Computed values

DFT-HSE06 gives Te on As's site in Al4Sb3As (space group P-43m) (an ordered alloy, with the pure elements as reservoirs) (remark: not checked against measurements) a defect formation energy with EF halfway between the VBM and CBM of 0.27 eV, an equilibrium charge state for a mid-gap Fermi level of 1 e and a defect formation energy ΔHD,q (q = +1, EF = EV) of -0.44 eV. HSE06 ΔSCF on r2SCAN geometries gives an O atom (neighbours Zn at 1.95 Å (which has 4 O), In at 2.09 Å (5 O), In at 2.16 Å (6 O), In at 2.32 Å (6 O)) in amorphous In-Zn-O with In:Zn = 1:3 (defect-free, quenched sample 7) (remark: not checked against measurements; a learned potential made the glass) an O 1s core-level binding energy shift relative to the O average in the defect-free film of 0.23 eV. ωB97M-V//ωB97X-D3(BJ) predicts that the pre-reaction complex of the gas-phase oxidative addition RuH2(PF3)3 + CH3OH → RuH3(CH3O)(PF3)3 (singlet) (remark: not checked against measurements) has a 298 K enthalpy referenced to the isolated reactants of -88.7 kJ mol⁻¹. DFT-r2SCAN predicts that an O atom (bonded to 1 Ga and 3 Zn; 3.28 Å from the defect) at an O vacancy (charge +2; the missing O was bonded to 4 Zn; nearest metals Zn at 2.2 Å, Zn at 2.6 Å, Zn at 2.8 Å, Ga at 3.1 Å and Zn at 3.3 Å) in amorphous Ga-Zn-O with Ga:Zn = 1:2 (remark: not checked against measurements; a learned potential made the glass; includes a lasting rearrangement of the glass; without the cell's charged background, about 0.2 eV higher per unit of positive charge; with the core hole its sign may differ) has an O 1s binding energy shift in the initial-state approximation, relative to the O mean in the pristine film of 0.08 eV and a ΔEB(O 1s, initial state) with respect to the same site in the defect-free cell of -0.47 eV.